According to DFT-PBEsol, a (001)-oriented film of Sr2PdO3 (about 13 Å thick, with Ba for the outermost Sr) has an ionization potential of 2.14 eV.
At the AM05 level, the CuPt-ordered In0.5Ga0.5P(11-20) surface (8.0 Å film) shows an ionization potential of 5.23 eV.
According to WC, the rhombohedral Cd2PCl(11-20) surface in R3m (6.5 Å film) has an ionization potential of 5.39 eV.
At the r2SCAN+D3(BJ) level, a two-dimensional crystal of rhombohedral Sb2Se2Te in R3m (3 layers) (remark: doubtful) shows an ionization potential of 4.30 eV.
In the lab, CdF2 (Fm-3m) shows an ionisation energy of 11.7 eV (photoemission threshold, UPS). According to revTPSS, the fluorite cadmium(II) fluoride(111) surface in Fm-3m (9.3 Å film) has an ionization potential of 8.21 eV.
At the DFT-PBE level, an As_{Te} center (site 3 of 3) in a sheet of ordered AlTe0.5Se0.5 (16.7% As) shows an ionization potential of 5.22 eV.
At the PBE+D3(BJ) level, the trigonal ordered In0.5Ga0.5N(11-20) surface in P3m1 (5.0 Å film) shows an ionization potential of 5.13 eV.
At the HSE06@PBE level, a (100)-oriented surface of orthorhombic LiGaS2 (lithium gallium sulfide) in Pmn21 (9.5 Å film) shows an ionization potential of 6.85 eV.
In the lab, SiO2 (amorphous) shows an ionisation energy of 9.4 eV. According to DFT-r2SCAN, the α-cristobalite silicon dioxide(001) surface in P43212 (15.5 Å film) has an ionization potential of 8.21 eV.
At the optB88-vdW level, the (010) surface of MgZn2S3 in Cm (11.5 Å film) shows an ionization potential of 6.09 eV.
According to DFT-PBE, the tetragonal Rb4HCl3(110) surface in P4/mmm (9.7 Å film) has an ionization potential of 3.88 eV.
At the PBE+D3(BJ) level, a sheet of In4Se3S in Cm (1 layer) (remark: doubtful) shows an ionization potential of 6.13 eV.
At the HSEsol level, a two-dimensional crystal of rhombohedral SnBiSbTe4 in R3m (2 layers) (remark: doubtful) shows an ionization potential of 5.14 eV.
At the rev-vdW-DF2 level, a two-dimensional crystal of orthorhombic WSSe in Imm2 (2 layers) shows an ionization potential of 5.11 eV.
According to PBEsol+D3, a sheet of Al2SeS in R3m (2 layers) has an ionization potential of 5.72 eV.
At the revPBE+D3(BJ) level, the rock-salt sodium fluoride(001) surface in Fm-3m (9.3 Å film) shows an ionization potential of 6.70 eV.